Formula; Symmetry; Theory; Real part of the dielectric function at 633 nm; Imaginary relative permittivity (2nk) at 633 nm
PtZr4; No. 87; DFT-r2SCAN; -7.3; 21
LaIr2Sn2; P4/nmm; DFT-r2SCAN; 1.7; 16
Al4CuPdY2; No. 38; DFT-r2SCAN; -0.04; 22
RuGe2; No. 12; DFT-r2SCAN; 23; 19